Crystal  Space group  Case  Theory  Remark  Average outward displacement of the defect's nearest neighbors [Å]  Displacement d_max of the most displaced host atom [Å]
ordered Ba₀.₅Sr₀.₅Ga₂O₄  P3̄1m, no. 162  neutral missing oxygen atom (4-fold site), 42-atom supercell  r2SCAN  -  -0.223  0.260
Ca2HfPt4Ga3  P-4m2  neutral Pt vacancy (site 1 of 3), 30-atom cell  r2SCAN  -  -0.134  0.139
NaLi4NBr2  R-3m  neutral Li vacancy (6-fold site), 32-atom cell  r2SCAN  -  -0.257  0.629
HfLi₂Cs₂Se₄  C222, no. 21  neutral lithium-on-hafnium antisite defect, 36-atom supercell  HSE06  -  -0.025  0.385
Al₄Ga₂InP₇  Imm2, no. 44  neutral missing gallium atom (site 1 of 2), 28-atom supercell  r2SCAN  -  -0.692  2.368
AlIrNbLi  F4̄3m, no. 216  neutral missing lithium atom, 32-atom supercell  r2SCAN  -  -0.057  0.070
SnCu₄Mn  Cm, no. 8  neutral missing tin atom, 36-atom supercell  PBEsol  -  -0.077  0.268
Al₅Ag₄  C2/m, no. 12  neutral missing aluminum atom (next to 6 Ag and 6 Al), 27-atom supercell  r2SCAN  -  -0.026  0.125
BiPd₉Hf₂  P4/mmm, no. 123  neutral hafnium-on-palladium antisite defect (site 2 of 4), 24-atom supercell  r2SCAN  -  0.051  0.190
Zn₃ScMg  P2₁/m, no. 11  neutral missing scandium atom, 40-atom supercell  r2SCAN  -  -0.078  0.221
Sn4PtSe10  P-3m1  neutral Sn vacancy (site 1 of 2), 45-atom cell  r2SCAN+rVV10  doubtful: the cell's symmetry or starting geometry may have kept it from a lower structure  -0.056  0.930
CuCo₂Nb  Fm3̄m, no. 225  neutral cobalt-on-niobium antisite defect, 32-atom supercell  r2SCAN  doubtful  -0.106  0.106